HSE06 ΔSCF on r²SCAN+rVV10 geometries gives a Si atom (in C4H12N2Si; bonded to 2 N, and to 2 O of the surface) of reacted SiH(NMe2)3 (split into C4H12N2Si (on Ga and O), H (on Ga) and C2H6N (on Ga)) on bare β-Ga2O3(010) (coverage 0.73 per nm²) (remark: not checked against measurements; the surface is metastable, as it has a lower form; other products may be lower) a Si 2p3/2 binding energy shift referenced to Si bonded to H and 3 N in gaseous SiH(NMe2)3 of 1.93 eV.
r²SCAN ΔSCF on r²SCAN+rVV10 geometries gives a surface O atom (bonded to 3 Mo, and to Ti of the adsorbate; 0.1 Å above the adsorbate-free surface's top heavy atom; one of 2 alike) beside intact adsorbed Ti(NMe2)4 on Mo(110)-(2×1) with 0.5 ML of O in threefold hollow sites (surface coverage 0.89 nm⁻²) (remark: its lab check passed, but had no case like this; at best metastable, as a reacted form is lower) a binding energy of the O 1s photoemission line (zero at the Fermi level, calibrated using one measured line) of 530.38 eV.
RPBE at r²SCAN's lattice gives S on O's site in α-quartz SiO2 (P3221) (charge +1, C1 symmetry) a ⟨d(S–Si)⟩ over 2 Si neighbors of the defect S of 2.168 Å.
PBE0-D3(BJ)/SMD//B3LYP-D4 with no outer waters gives the aqueous conversion of [Sn(HPO4)(OH)3(H2O)2]⁻ (octahedral, singlet, ligand bound by 1 phosphoryl O, protonated at phosphoryl O) to [Sn(H2PO4)(OH)4(H2O)]⁻ (octahedral, singlet, ligand bound by 1 phosphoryl O, protonated at phosphoryl O ×2) (balanced by liquid water; ligand, in any protonation state: phosphate) (remark: not checked against measurements) a change in standard Gibbs free energy at 25 °C of -0.4 kJ mol⁻¹.
HSE06 gives the N_{O}-Zr_{Hf} associate in m-HfO2 (charge +2, spin 1/2, on the O site with 3 Hf at a mean 2.08 Å, about C1 symmetry, nucleus: O with 1 N at 1.38 Å, 2 Hf at 2.26 to 2.28 Å and 1 Zr at 2.28 Å, 1.38 Å from the atom with the most spin) a ¹⁷O A_iso of -13.4 MHz, a ¹⁷O anisotropic HFCC A_aniso (A∥ = A_iso + 2A_aniso) of -22.1 MHz, a ¹⁷O quadrupolar coupling constant C_Q of -11.6 MHz, an asymmetry parameter η of 0.49, an atomic spin population (Voronoi partitioning) of 0.119 electrons and a net s-electron spin within the atom's projector augmented-wave sphere of 0.002 electrons.
RPBE predicts that NH2/F-terminated TiN(111), the F filling every site of the would-be next N layer (undissociated, 1.08 molecules/nm²) (remark: an idealized termination; a bond of the surface opens) has a min. d(N–Ti), adsorbate N to surface Ti of 2.18 Å.
r²SCAN with semicore states gives an O atom (bonded to 4 Zn at 1.89 to 2.34 Å) in amorphous Ga-Zn mixed oxide with a molar Ga-to-Zn ratio of 1:5 (quenched, defect-free, sample ID 3) (remark: such values missed their lab check; a learned potential made the glass) a NQCC C_Q for ¹⁷O of 2.00 MHz.
rev-vdW-DF2 predicts that adsorbed NH3 on Rh(100) has a ΔZPE_ads of 0.1 eV, a net Bader charge of the adsorbate of 0.18 e, an adsorption-induced work function shift Δφ for a surface area of 1.16 nm² per adsorbate of -0.82 eV and a highest harmonic vibrational frequency of the adsorbate of 3443 cm^-1.
r²SCAN ΔSCF on r²SCAN+rVV10 geometries predicts that a C atom (bonded to 3 H and N; C-N 1.46 Å) of intact adsorbed Sn(NMe2)4 on bare monoclinic ZrO2(-111) (coverage 0.75 per nm²) (remark: its lab check passed, but had no case like this) has an E_B(C 1s) (adsorbate-free surface E_vac = 0, calibrated to one experimental line) of 290.69 eV.
HSE06 ΔSCF on r²SCAN geometries predicts that a Zn atom (neighbours O at 1.90, 1.95, 2.04 and 2.10 Å; nearest metal Zn at 3.03 Å) in amorphous In-Ga-Zn-O (In:Ga:Zn = 2:1:2) (quenched, defect-free, sample ID 5) (remark: not checked against measurements; a learned potential made the glass) has a Zn 2p core-level shift (CLS) from the mean Zn binding energy in the pristine film of 0.23 eV.
PBEsol predicts that polar orthorhombic (Pca21) Hf0.5Zr0.5O2 with uncompensated vacancies on 3.12% of the O sites ((111) film at 0% biaxial strain, one quasi-random Hf16Zr16O62 cell, uniform polarization reversal with oxygen crossing the cation planes, through Pbcm) (remark: the same calculation in r2SCAN+rVV10 missed its lab check; real films switch at far lower fields) has an intrinsic coercive field from the maximum slope of the switching path, forward of 15.0 MV/cm and a backward intrinsic coercive field (maximum-slope estimate from the switching path) of 15.2 MV/cm.
LAK ΔSCF on r²SCAN geometries gives an In atom (with a share of the trapped electrons; neighbours O at 2.17, 2.23, 2.31 and 2.34 Å; nearest metal Ga at 2.76 Å; 1.94 Å from the defect) at an O vacancy holding one H (charge -1; as H on metal; the missing O was bonded to 1 In and 2 Ga; nearest metals Ga at 1.7 Å, Ga at 1.9 Å, In at 1.9 Å, In at 3.2 Å and In at 3.3 Å) in amorphous In-Ga mixed oxide with a molar In-to-Ga ratio of 2:1 (remark: not checked against measurements; a learned potential made the glass; it may ionize in a larger cell; metals trap two of the electrons, and in HSE06 such forms are almost never as stable as charge +1; without the cell's charged background, about 0.2 eV higher per unit of positive charge) an In 3d core-level shift (CLS) from the mean In binding energy in the pristine film of -0.18 eV.
PBEsol (partly with r²SCAN force constants) + T-matrix and Boltzmann transport gives the N_{O} defect in ZnO (uncharged, 1 unpaired spin per defect, 1×10^20 defects per cm³, mean over directions) (remark: the same calculation in r2SCAN missed its lab check; leaves out scattering by the defect's spin or reorientation; the change in the bonds probably reaches beyond the atoms calculated; sensitive to a small gap between the defect's levels) a κ_lat at 300 K with the defects modeled as pure mass disorder of 46.4 W m-1 K-1 and a phonon thermal conductivity at 300 K with defect-induced force-constant changes but no mass difference of 41.5 W m-1 K-1.
r²SCAN+rVV10//rev-vdW-DF2 gives Ni(CH3)Cl adsorbed on Ni(111) (remark: the same calculation in rev-vdW-DF2 missed its lab check) a formation energy taking Ni(s), CH4(g), HCl(g) and H2(g) as the reference states of -0.27 eV.
r2SCAN predicts that a Zn atom (bonded to 4 O; to 5 O without the defect; 2.26 Å from the defect) at an O vacancy (charge +2; the missing O was bonded to 4 Zn; nearest metals Zn at 1.9 Å, Zn at 1.9 Å, Zn at 2.1 Å, Zn at 2.3 Å and Zn at 3.4 Å) in amorphous In-Zn mixed oxide with a molar In-to-Zn ratio of 1:5 (remark: such values missed their lab check; a learned potential made the glass; includes a lasting rearrangement of the glass) has a ⁶⁷Zn quadrupole coupling constant (C_Q) of 36.7 MHz and an electric field gradient asymmetry parameter of 0.67.
PBEsol ΔSCF on r²SCAN+rVV10 geometries predicts that a surface Y atom (bonded to 5 O, and to Cl of the adsorbate; 1.1 Å below the adsorbate-free surface's top heavy atom; Y-O 2.17 to 2.31 Å, Y-adsorbate Cl 2.74 Å; one of 4 alike) beside reacted HfCl4 (split into Cl3Hf (on O and Y) and Cl (on Y)) on clean (111) facet of bixbyite-structured Y2O3 (surface coverage 0.52 nm⁻²) (remark: its lab check passed, but had no case like this; its calibration, in a metal, may not carry over; other products may be lower; less sure for a transition metal in a compound) has an E_B(Y 3d5/2) (adsorbate-free surface E_vac = 0, calibrated to one experimental line) of 160.74 eV.